First-principles data

ordered GaTe0.5Se0.5 [P3m1], point defect Ge_Ga (site 4 of 4), 1/16 substitution; PBE+D3(BJ) (remark: doubtful: the moment doesn't fit the electron count, so bands are partly filled on this k-mesh); net spin magnetisation per cell 0.667 μB; maximum local spin moment 0.061 μB
GaAlO3 [Cm], Ti substituting for Ga (4-fold site), 1 in 6; DFT-PBE; net spin magnetisation per cell 0.959 μB; maximum local spin moment 0.963 μB
orthorhombic MgGeN2 [Pna21], neutral N vacancy (site 2 of 2), 32-atom cell; DFT-PBEsol; net spin magnetisation per cell 1 μB; maximum local spin moment 0.079 μB
In3PAsSb [P3m1], neutral point defect V_Sb, 24-atom host supercell; DFT-PBEsol (remark: doubtful); net spin magnetisation per cell 0.432 μB; maximum local spin moment 0.043 μB
ordered Ga0.25In0.75N [P-43m], neutral point defect V_In, 32-atom host supercell; DFT-PBEsol; net spin magnetisation per cell 3.072 μB; maximum local spin moment 0.700 μB
GaAl2N3 [P3m1], neutral point defect V_Al (site 1 of 2), 24-atom host supercell; PBE+D3(BJ) (remark: doubtful: the moment doesn't fit the electron count, so bands are partly filled on this k-mesh); net spin magnetisation per cell 1.918 μB; maximum local spin moment 0.408 μB
LiNbO2 [P63/mmc], neutral Nb vacancy, 32-atom cell; HSE03 (remark: doubtful); net spin magnetisation per cell 0.001 μB; maximum local spin moment 0.001 μB
AlInO3 [R32], neutral point defect V_In, 40-atom host supercell; DFT-PBEsol; net spin magnetisation per cell 3 μB; maximum local spin moment 0.369 μB
YN [P6_3/mmc], neutral point defect V_Y, 48-atom host supercell; DFT (LDA) (remark: doubtful: the moment doesn't fit the electron count, so bands are partly filled on this k-mesh); net spin magnetisation per cell 1.835 μB; maximum local spin moment 0.152 μB
Ni3Zn2O8 [P6_3mc], neutral point defect Ni_Zn (6-fold site), 26-atom host supercell; DFT-r2SCAN; net spin magnetisation per cell 2.001 μB; maximum local spin moment 1.425 μB
w-AlN, neutral point defect Al_i, 36-atom host supercell; DFT-PBE (remark: doubtful: the moment doesn't fit the electron count, so bands are partly filled on this k-mesh); net spin magnetisation per cell 0.699 μB; maximum local spin moment 0.031 μB
half-Heusler ZrCoBi, neutral point defect Zr_Co, 24-atom host supercell; DFT-r2SCAN (remark: doubtful); net spin magnetisation per cell 5 μB